formula	symmetry	theory	remark	ΔE_f [eV/atom]
W3TiCN3	P4mm	DFT (LDA)	doubtful: it includes the strain energy of another functional's geometry	-0.7
RuPt2Zn	P4/mmm	optB88-vdW	-	-0.2